Calculated properties

Crystal  Symmetry  Method  Remark  E_form [eV/atom]
σ-Ni2P2O7  P21/c  r²SCAN  not the ground state  -2.0
HfNi₂Cu  I4/mmm  LDA  doubtful: it includes the strain energy of another functional's geometry  -0.4
Pd₄Pt₂CoAl₂  Cm  PET-OMat-S (machine-learned potential)  -  -0.5
TiW₈  I4/mmm  PBEsol  -  -0.1
NbMoAs₄  P2/m  r²SCAN  -  -0.4
V₃Mo₈  C2/m  PBEsol  -  -0.1
HfTiGe₂Se₈  I-4  r²SCAN  -  -0.6
Ba₄Li₃AgCu₄As₈  I-42m  r²SCAN  -  -0.8